| formula | space group | system | method | frequency of the lowest Γ-point optical mode (negative values denote imaginary frequencies) [cm-1] |
|---|---|---|---|---|
| BiNaOTe | P4/nmm, tetragonal | - | SevenNet-l3i5 (machine-learned potential) | -37.15 |
| TiZrBa2O6 | Fm-3m, cubic | - | PBEsol | 109.6 |
| AuPt | P-6m2, hexagonal | +0.75% isotropic strain within the (0001) plane | revPBE | 37.57 |
| Y4PTe3 | Pm-3m | - | PET-MAD-S 1.6 (machine-learned potential) | -44.83 |